Q: What does Stillinger-Weber (force field) give for rhombohedral ordered HgS0.4Se0.6 in R3m?
A: The GH is 20.73 GPa, the Young's modulus (Voigt–Reuss–Hill average) is 55.56 GPa, the elastic constant C11 is 88.42 GPa, the elastic constant C12 is 44.46 GPa, the elastic constant C13 is 40.93 GPa and the elastic constant C33 is 91.05 GPa.

Task: estimate the SevenNet-l3i5 (machine-learned potential) result for Na2SnZrSe2S2 in P2/m.
Answer: GH 18.07 GPa, Young's modulus (Voigt–Reuss–Hill average) 46.24 GPa, maximum zone-centre vibrational frequency of the computational cell 246.8 cm^-1, energy of mixing ΔE_mix (reference states: Na2SnZrSe4 and Na2SnZrS4, both in space group P2/m) 5.398 meV/atom, Hill-averaged Poisson ratio 0.280 and polycrystalline longitudinal sound velocity 3.824 km s⁻¹

Q: What does GGA-PBEsol give for rhombohedral Ca1 Mg1 O6 Ti2 in R3?
A: The GH is 74.58 GPa, the Young's modulus (Voigt–Reuss–Hill average) is 192.8 GPa, the maximum zone-centre vibrational frequency of the computational cell is 732.0 cm^-1, the energy of mixing ΔE_mix (reference states: MgTiO3 and CaTiO3, both in space group R-3) is 6.236 meV/atom, the Hill-averaged Poisson ratio is 0.293 and the polycrystalline longitudinal sound velocity is 8.113 km s⁻¹.

Task: estimate the r²SCAN result for In4BiSb3 in P-43m.
Answer: GH 20.86 GPa, Young's modulus (Voigt–Reuss–Hill average) 53.62 GPa, maximum zone-centre vibrational frequency of the computational cell 170.0 cm^-1, energy of mixing ΔE_mix (reference states: InSb and InBi, both in space group F-43m) 3.831 meV/atom, Hill-averaged Poisson ratio 0.285 and polycrystalline longitudinal sound velocity 3.414 km s⁻¹

Task: estimate the MACE-MPA-0 (machine-learned potential) result for La3YO in Pm-3m.
Answer: GH 31.25 GPa, Young's modulus (Voigt–Reuss–Hill average) 78.67 GPa, elastic constant C11 80.79 GPa, elastic constant C12 41.03 GPa, elastic constant C44 42.33 GPa and Hill-averaged Poisson ratio 0.259

Q: What does MACE-MPA-0+D3(BJ) (machine-learned potential) give for K2SnGeBr6 in R3?
A: The GH is 5.45 GPa, the Young's modulus (Voigt–Reuss–Hill average) is 15.00 GPa, the elastic constant C11 is 37.56 GPa, the elastic constant C12 is 22.69 GPa, the elastic constant C13 is 18.72 GPa and the elastic constant C33 is 17.16 GPa.

Q: What does PET-OMat-S+D3(BJ) (machine-learned potential) give for trigonal Cd4 Mg2 S1 Te5 in P3m1?
A: The GH is 11.87 GPa, the Young's modulus (Voigt–Reuss–Hill average) is 32.41 GPa, the elastic constant C11 is 58.66 GPa, the elastic constant C12 is 31.33 GPa, the elastic constant C13 is 28.29 GPa and the elastic constant C33 is 68.32 GPa.

Task: estimate the MACE-MPA-0+D3(BJ) (machine-learned potential) result for tetragonal ordered Sr0.75Ca0.25S in P4/mmm.
Answer: GH 37.16 GPa, Young's modulus (Voigt–Reuss–Hill average) 91.28 GPa, elastic constant C11 102.2 GPa, elastic constant C12 45.35 GPa, elastic constant C13 19.49 GPa and elastic constant C33 130.7 GPa

Q: What does r²SCAN give for tetragonal Al1 As1 O4 in I-4 (constrained to the AlPO4 lattice)?
A: The GH is 18.19 GPa, the Young's modulus (Voigt–Reuss–Hill average) is 45.36 GPa, the elastic constant C11 is 64.27 GPa, the elastic constant C12 is -5.01 GPa and the elastic constant C13 is 26.15 GPa.

Q: What does PET-OMat-S (machine-learned potential) give for orthorhombic ordered MgS0.25Se0.25Te0.5 in Amm2?
A: The GH is 14.29 GPa, the Young's modulus (Voigt–Reuss–Hill average) is 38.23 GPa, the Hill-averaged Poisson ratio is 0.338, the polycrystalline longitudinal sound velocity is 4.227 km s⁻¹, the transverse wave speed cT in a polycrystalline solid is 2.090 km s⁻¹ and the θD^el is 226.3 K.

Q: What does PET-MAD-S 1.6 (machine-learned potential) give for hexagonal ordered LaCl1.5I1.5 in P-6?
A: The GH is 16.07 GPa, the Young's modulus (Voigt–Reuss–Hill average) is 41.15 GPa, the elastic constant C11 is 45.73 GPa, the elastic constant C12 is 15.33 GPa, the elastic constant C13 is 27.64 GPa and the elastic constant C33 is 57.92 GPa.

Q: What does r²SCAN give for rhombohedral ordered LiSn0.5Ge0.5Br3 in R3?
A: The GH is 5.33 GPa, the Young's modulus (Voigt–Reuss–Hill average) is 13.72 GPa, the elastic constant C11 is 20.89 GPa, the elastic constant C12 is 9.70 GPa, the elastic constant C13 is 4.74 GPa and the elastic constant C33 is 17.53 GPa.

Task: estimate the PET-MAD-S 1.6 (machine-learned potential) result for trigonal Cd3 S4 Se2 Zn3 in P3m1.
Answer: GH 21.29 GPa, Young's modulus (Voigt–Reuss–Hill average) 57.28 GPa, elastic constant C11 88.79 GPa, elastic constant C12 47.67 GPa, elastic constant C13 42.46 GPa and elastic constant C33 113.3 GPa

Task: estimate the GGA-PBEsol result for cubic Cd1 O6 Sr2 Te1 in Fm-3m.
Answer: GH 46.25 GPa, Young's modulus (Voigt–Reuss–Hill average) 124.1 GPa, elastic constant C11 240.6 GPa, elastic constant C12 75.55 GPa and elastic constant C44 30.74 GPa

Q: What does MACE-MPA-0 (machine-learned potential) give for trigonal C1 Mg2 N1 V4 in P-3m1?
A: The GH is 57.03 GPa, the Young's modulus (Voigt–Reuss–Hill average) is 147.6 GPa, the elastic constant C11 is 204.6 GPa, the elastic constant C12 is 76.93 GPa, the elastic constant C13 is 81.07 GPa and the elastic constant C33 is 187.6 GPa.

Q: What does PET-OMat-S (machine-learned potential) give for tetragonal Ba1 P2 Ti2 in I4/mmm?
A: The GH is 35.63 GPa, the Young's modulus (Voigt–Reuss–Hill average) is 88.61 GPa, the elastic constant C11 is 104.8 GPa, the elastic constant C12 is 45.81 GPa, the elastic constant C13 is 31.52 GPa and the elastic constant C33 is 93.71 GPa.